First-principles data

[ωB97M-V/SMD//B3LYP-D4] hydrolytic cleavage of the silicon–oxygen bond of the SiO2 model compound Si(OSiH3)2F-OSiH3 by H3O⁺ in aqueous acid, 3 further explicit waters, etchant at 1 mol/L, associative path (remark: this method missed its lab check; probably too high, as the hydronium must stay beside the bond): Gibbs energy of the reactant complex relative to the separated reactants (25 °C) = 39.0 kJ/mol, Gibbs energy of the first transition state relative to the separated reactants (Si-O forms, 25 °C) = 75.4 kJ/mol, Gibbs energy of the intermediate relative to the separated reactants (adduct, 25 °C) = 73.7 kJ/mol, Gibbs energy of the second transition state relative to the separated reactants (Si-O breaks and 2 H transfers, 25 °C) = 102.7 kJ/mol, Gibbs energy of the product complex relative to the separated reactants (25 °C) = 56.2 kJ/mol
[ωB97M-V/SMD//B3LYP-D4] Si(OH)3-OB(OH)2 + HF + H3O⁺ reaction in water (Si-O cleavage, borosilicate glass cluster model), 3 further explicit waters, etchant at 1 mol/L, its parts already together, associative path (remark: this method missed its lab check): Gibbs energy of the reactant complex relative to the separated reactants (25 °C) = 22.9 kJ/mol, Gibbs energy of the first transition state relative to the separated reactants (Si-F forms and 2 H transfers, 25 °C) = 57.1 kJ/mol, Gibbs energy of the intermediate relative to the separated reactants (adduct, 25 °C) = 21.3 kJ/mol, Gibbs energy of the second transition state relative to the separated reactants (Si-O breaks and 2 H transfers, 25 °C) = 41.2 kJ/mol, Gibbs energy of the product complex relative to the separated reactants (25 °C) = 4.7 kJ/mol
[ωB97M-V/SMD//B3LYP-D4] Ge-Ge bond cleavage in Ge(GeH3)2F-GeH3 (a cluster model of germanium) by OH⁻ in aqueous solution, 3 further explicit waters, etchant at 1 mol/L (remark: this method missed its lab check): Gibbs energy of the reactant complex relative to the separated reactants (25 °C) = 24.6 kJ/mol, Gibbs energy of the product complex relative to the separated reactants (25 °C) = 11.4 kJ/mol
[ωB97M-V/C-PCM//B3LYP-D4] aqueous germanium–germanium bond oxidation in the Ge(GeH3)(OH)2–GeH3 cluster model of Ge with peracetic acid as the oxidant, 3 further explicit waters, etchant at 1 mol/L, multistep oxidation (remark: this method missed its lab check): Gibbs energy of the reactant complex relative to the separated reactants (25 °C) = 24.4 kJ/mol, Gibbs energy of the first transition state relative to the separated reactants (Ge-O forms and 2 H transfers, 25 °C) = 85.4 kJ/mol, Gibbs energy of the intermediate relative to the separated reactants (adduct, 25 °C) = 69.4 kJ/mol, Gibbs energy of the second transition state relative to the separated reactants (Ge-O forms, Ge-Ge breaks and O-O breaks, 25 °C) = 121.8 kJ/mol, Gibbs energy of the product complex relative to the separated reactants (25 °C) = -357.4 kJ/mol
[ωB97M-V/SMD//B3LYP-D4] splitting of the silicon model compound SiF3-SiH3 at the Si-Si bond by the HF2⁻ anion in water, 3 further explicit waters, etchant at 1 mol/L, associative path (remark: this method missed its lab check): Gibbs energy of the reactant complex relative to the separated reactants (25 °C) = 13.0 kJ/mol, Gibbs energy of the first intermediate relative to the separated reactants (adduct, 25 °C) = -15.1 kJ/mol, Gibbs energy of the second transition state relative to the separated reactants (Si-F forms and H transfer, 25 °C) = 2.5 kJ/mol, Gibbs energy of the second intermediate relative to the separated reactants (adduct, 25 °C) = -9.4 kJ/mol, Gibbs energy of the third transition state relative to the separated reactants (Si-Si breaks and H transfer, 25 °C) = 43.2 kJ/mol, Gibbs energy of the product complex relative to the separated reactants (25 °C) = -161.1 kJ/mol
[ωB97M-V/C-PCM//B3LYP-D4] the aqueous cleavage of the Zr-N bond of ZrF3-NHZr(OH)3 (a cluster model of the oxidised surface of a nitride of Zr) by HF2⁻, 3 further explicit waters, etchant at 1 mol/L, a path on which the metal first binds the new group (remark: this method missed its lab check; includes the metal's uptake of water; the metal may hold too few waters; forms with a further bridge, which can be much lower, were left out): Gibbs energy of the reactant complex relative to the separated reactants (25 °C) = -167.4 kJ/mol, Gibbs energy of the first transition state relative to the separated reactants (Zr-F forms, 25 °C) = -161.7 kJ/mol, Gibbs energy of the first intermediate relative to the separated reactants (with the bond whole and a new group other than water on the metal, 25 °C) = -254.6 kJ/mol, Gibbs energy of the second transition state relative to the separated reactants (Zr-F forms, 25 °C) = -195.4 kJ/mol, Gibbs energy of the second intermediate relative to the separated reactants (with the bond whole and a new group other than water on the metal, 25 °C) = -296.7 kJ/mol, Gibbs energy of the third transition state relative to the separated reactants (Zr-N breaks, 25 °C) = -201.7 kJ/mol
[ωB97M-V/C-PCM//B3LYP-D4] splitting of GeF3-OGe(OH)3 (GeO2 model cluster) at the Ge–O bond by H2O2 (its O–O bond remaining unbroken) under aqueous conditions, 3 further explicit waters, etchant at 1 mol/L, associative path (remark: this method missed its lab check): Gibbs energy of the reactant complex relative to the separated reactants (25 °C) = 33.7 kJ/mol, Gibbs energy of the first intermediate relative to the separated reactants (adduct, 25 °C) = -2.9 kJ/mol, Gibbs energy of the second intermediate relative to the separated reactants (adduct, 25 °C) = 1.2 kJ/mol, Gibbs energy of the third transition state relative to the separated reactants (Ge-O forms, 25 °C) = -4.7 kJ/mol, Gibbs energy of the third intermediate relative to the separated reactants (adduct, 25 °C) = -6.5 kJ/mol, Gibbs energy of the fourth intermediate relative to the separated reactants (adduct, 25 °C) = -36.7 kJ/mol
[PBE0-D3(BJ)/SMD//B3LYP-D4] aqueous cleavage of the Si-O bond of SiF3-OSO2OH (a cluster model of SiO2 in sulfuric acid) by F⁻, 3 further explicit waters, etchant at 1 mol/L, associative path (remark: this method missed its lab check): Gibbs energy of the reactant complex relative to the separated reactants (25 °C) = -80.2 kJ/mol, Gibbs energy of the first transition state relative to the separated reactants (Si-F forms and H transfer, 25 °C) = -72.5 kJ/mol, Gibbs energy of the first intermediate relative to the separated reactants (adduct, 25 °C) = -121.5 kJ/mol, Gibbs energy of the second transition state relative to the separated reactants (Si-O forms and H transfer, 25 °C) = -98.5 kJ/mol, Gibbs energy of the second intermediate relative to the separated reactants (adduct, 25 °C) = -124.9 kJ/mol, Gibbs energy of the third intermediate relative to the separated reactants (adduct, 25 °C) = -106.1 kJ/mol
[ωB97M-V/SMD//B3LYP-D4] the aqueous cleavage of the Si-Si bond of Si(SiH3)(NH2)(OH)-SiH3 (a cluster model of silicon with nitrogen) by water, 3 further explicit waters, in pure water, associative path (remark: this method missed its lab check): Gibbs energy of the reactant complex relative to the separated reactants (25 °C) = 15.8 kJ/mol, Gibbs energy of the first transition state relative to the separated reactants (Si-O forms and 2 H transfers, 25 °C) = 72.7 kJ/mol, Gibbs energy of the intermediate relative to the separated reactants (adduct, 25 °C) = 1.2 kJ/mol, Gibbs energy of the second transition state relative to the separated reactants (Si-Si breaks and H transfer, 25 °C) = 48.2 kJ/mol, Gibbs energy of the product complex relative to the separated reactants (25 °C) = -109.6 kJ/mol
[r2SCAN-D4/SMD//B3LYP-D4] the aqueous cleavage of the Sn-O bond of Sn(OH)3-OIn(OH)2(H2O) (a cluster model of an oxide of In, Ga, Zn or Sn, such as IGZO or ITO) by H3PO4, 3 further explicit waters, etchant at 1 mol/L, a path on which the metal first binds the new group (remark: this method missed its lab check; includes the metal's uptake of water; the metal may hold too few waters; forms with a further bridge, which can be much lower, were left out): Gibbs energy of the reactant complex relative to the separated reactants (25 °C) = -122.5 kJ/mol, Gibbs energy of the first transition state relative to the separated reactants (Sn-O forms, 25 °C) = -88.9 kJ/mol, Gibbs energy of the first intermediate relative to the separated reactants (with the bond whole and a new group other than water on the metal, 25 °C) = -134.7 kJ/mol, Gibbs energy of the second transition state relative to the separated reactants (Sn-O forms, 25 °C) = -114.9 kJ/mol, Gibbs energy of the second intermediate relative to the separated reactants (with the bond whole and a new group other than water on the metal, 25 °C) = -141.0 kJ/mol, Gibbs energy of the third transition state relative to the separated reactants (Sn-O breaks, 25 °C) = -72.8 kJ/mol
[ωB97M-V/SMD//B3LYP-D4] the aqueous cleavage of the Si-C bond of Si(OH)3-CH2CH2SiH3 (a cluster model of SiC or SiCO) by F⁻, 3 further explicit waters, etchant at 1 mol/L, associative path (remark: this method missed its lab check): Gibbs energy of the reactant complex relative to the separated reactants (25 °C) = 14.8 kJ/mol, Gibbs energy of the first transition state relative to the separated reactants (Si-F forms, 25 °C) = 52.7 kJ/mol, Gibbs energy of the intermediate relative to the separated reactants (adduct, 25 °C) = 38.5 kJ/mol, Gibbs energy of the second transition state relative to the separated reactants (Si-C breaks and H transfer, 25 °C) = 166.2 kJ/mol, Gibbs energy of the product complex relative to the separated reactants (25 °C) = -61.8 kJ/mol
[r2SCAN-D4/SMD//B3LYP-D4] B–O bond cleavage in B(OH)2-OSi(OH)3 (a borosilicate glass cluster model) by HF2⁻ in aqueous solution, 3 further explicit waters, etchant at 1 mol/L, associative path (remark: this method missed its lab check): Gibbs energy of the reactant complex relative to the separated reactants (25 °C) = -7.2 kJ/mol, Gibbs energy of the first transition state relative to the separated reactants (B-F forms and H transfer, 25 °C) = 27.0 kJ/mol, Gibbs energy of the first intermediate relative to the separated reactants (adduct, 25 °C) = -4.5 kJ/mol, Gibbs energy of the second transition state relative to the separated reactants (H transfer, 25 °C) = 1.6 kJ/mol, Gibbs energy of the second intermediate relative to the separated reactants (adduct, 25 °C) = -3.3 kJ/mol, Gibbs energy of the third transition state relative to the separated reactants (B-O breaks and H transfer, 25 °C) = 24.2 kJ/mol
[LC-ωPBE-D3(BJ)/SMD//B3LYP-D4] aqueous Ge-H bond breaking on germanium (Ge(GeH3)2F-H cluster) with HF as the etching species, 3 further explicit waters, etchant at 1 mol/L, associative path (remark: this method missed its lab check): Gibbs energy of the reactant complex relative to the separated reactants (25 °C) = 26.4 kJ/mol, Gibbs energy of the intermediate relative to the separated reactants (adduct, 25 °C) = 44.0 kJ/mol, Gibbs energy of the second transition state relative to the separated reactants (Ge-H breaks and H transfer, 25 °C) = 126.6 kJ/mol, Gibbs energy of the product complex relative to the separated reactants (25 °C) = 7.5 kJ/mol
[ωB97M-V/SMD//B3LYP-D4] the aqueous cleavage of the Zr-O bond of Zr(OH)3-OZr(OH)3 (a cluster model of ZrO2) by H2PO4⁻, 3 further explicit waters, etchant at 1 mol/L, a path on which the metal first binds the new group (remark: this method missed its lab check; includes the metal's uptake of water; the metal may hold too few waters; forms with a further bridge, which can be much lower, were left out): Gibbs energy of the reactant complex relative to the separated reactants (25 °C) = -63.2 kJ/mol, Gibbs energy of the first transition state relative to the separated reactants (Zr-O forms, 25 °C) = -34.6 kJ/mol, Gibbs energy of the first intermediate relative to the separated reactants (with the bond whole and a new group other than water on the metal, 25 °C) = -109.1 kJ/mol, Gibbs energy of the second transition state relative to the separated reactants (H transfer, 25 °C) = -70.4 kJ/mol, Gibbs energy of the second intermediate relative to the separated reactants (with the bond whole and a new group other than water on the metal, 25 °C) = -102.0 kJ/mol, Gibbs energy of the third transition state relative to the separated reactants (Zr-O forms, 25 °C) = -99.5 kJ/mol
[ωB97M-V/C-PCM//B3LYP-D4] Si–N scission reaction between F⁻ and a water-solvated silicon nitride cluster (Si(NHSiH3)2(NH2)-NHSiH3), 3 further explicit waters, etchant at 1 mol/L, associative path (remark: this method missed its lab check): Gibbs energy of the reactant complex relative to the separated reactants (25 °C) = 25.5 kJ/mol, Gibbs energy of the first transition state relative to the separated reactants (Si-F forms, 25 °C) = 55.5 kJ/mol, Gibbs energy of the first intermediate relative to the separated reactants (adduct, 25 °C) = 41.9 kJ/mol, Gibbs energy of the second transition state relative to the separated reactants (H transfer, 25 °C) = 74.5 kJ/mol, Gibbs energy of the second intermediate relative to the separated reactants (adduct, 25 °C) = 70.8 kJ/mol, Gibbs energy of the third transition state relative to the separated reactants (Si-N breaks, 25 °C) = 80.3 kJ/mol
[ωB97M-V/C-PCM//B3LYP-D4] H3PO4-promoted Si–O hydrolysis in water of Si(CH3)2(OH)-OSi(OH)3 (a cluster model of low-k organosilicate glass), 3 further explicit waters, etchant at 1 mol/L, associative path (remark: this method missed its lab check): Gibbs energy of the reactant complex relative to the separated reactants (25 °C) = 14.0 kJ/mol, Gibbs energy of the intermediate relative to the separated reactants (adduct, 25 °C) = 101.2 kJ/mol, Gibbs energy of the product complex relative to the separated reactants (25 °C) = 19.4 kJ/mol